DFT results

When Pb (Fm-3m) is measured, the shear modulus is 5.59 GPa (cast), the Young's modulus is 15.9 GPa (293 K), the Poisson's ratio is 0.43 (298 K), the C11 is 47.6 GPa (single crystal, 298 K) and the C12 is 42.31 GPa (fcc, single crystal, 296 K). RPBE gives Pb in Fm-3m a shear modulus of a randomly oriented polycrystal of 10.3 GPa, a Young's modulus (isotropic average) of 28.0 GPa, an orientation-averaged Poisson's ratio of 0.366, a single-crystal elastic constant C11 of 42.4 GPa, a single-crystal elastic constant C12 of 31.0 GPa and a single-crystal elastic constant C13 of 31.0 GPa.
r²SCAN gives tetragonal Au2 Zr1 in I4/mmm, tetragonal (remark: in its own antiferromagnetic order) a total magnetic moment per atom of 0.00 μB/atom.
r2SCAN+D4 gives orthorhombic Gd1 S3 Sc1 in Pnma, orthorhombic (remark: in its own antiferromagnetic order) a total magnetic moment per atom of 0.00 μB/atom.
Experiment gives MgV2O6 (C2/m) a formation enthalpy of -2208.3 kJ/mol (298 K). PBE+U predicts that brannerite-type MgV<sub>2</sub>O<sub>6</sub> in C2/m, monoclinic (remark: it relaxed far from the starting structure) has a formation energy per atom of -2.55 eV atom⁻¹.